First-principles data

At the r2SCAN meta-GGA level, wollastonite-type calcium metagermanate shows a G of 41 GPa and a Young modulus of 107 GPa. When CaGeO3 (perovskite, Pnma) is measured, the shear modulus is 109 GPa (isotropic aggregate value).
According to r2SCAN meta-GGA, MnP-type platinum monogermanide has a G of 63 GPa and a Young modulus of 167 GPa.
At the r2SCAN meta-GGA level, Cr<sub>3</sub>B<sub>7</sub>O<sub>13</sub>Br [F-43c] shows a G of 108 GPa and a Young modulus of 267 GPa.
According to r2SCAN+U, copper manganite [P-1] has a G of 46 GPa and a Young modulus of 125 GPa.
According to r2SCAN meta-GGA, PtCo<sub>2</sub>Mn [Fm-3m] has a G of 68 GPa and a Young modulus of 181 GPa.
At the r2SCAN meta-GGA level, cobalt sesquioxide [C2/m] shows a G of 70 GPa and a Young modulus of 186 GPa.
At the r2SCAN meta-GGA level, Al<sub>5</sub>RhNiLa [Imm2] shows a G of 59 GPa and a Young modulus of 147 GPa.
At the r2SCAN meta-GGA level, Mn<sub>4</sub>VH<sub>5</sub> [I4/m] shows a G of 65 GPa and a Young modulus of 165 GPa.
At the r2SCAN meta-GGA level, VHfF<sub>6</sub> [R-3] shows a G of 17 GPa and a Young modulus of 28 GPa.
At the r2SCAN meta-GGA level, Nb<sub>5</sub>FeO<sub>14</sub> [P-1] shows a G of 56 GPa and a Young modulus of 150 GPa.
At the r2SCAN+U level, distrontium copper trioxide [Immm] shows a G of 61 GPa and a Young modulus of 154 GPa.
At the r2SCAN+rVV10 level, Bi<sub>2</sub>Sr<sub>2</sub>O<sub>7</sub> [Imma] shows a G of 66 GPa and a Young modulus of 167 GPa.
According to r2SCAN+U, SrCu3O4 [Pmmm] has a G of 44 GPa and a Young modulus of 119 GPa.
At the DFT (PBEsol) level, AlCr<sub>2</sub>Ti<sub>2</sub>C<sub>3</sub> [P6<sub>3</sub>/mmc] shows a G of 150 GPa and a Young modulus of 362 GPa.
According to r2SCAN+rVV10, AgInGe2As4 [I-4] has a G of 31 GPa and a Young modulus of 80 GPa.
According to DFT (PBEsol), silver antimony disulfide [P4<sub>1</sub>22] has a G of 15 GPa and a Young modulus of 40 GPa.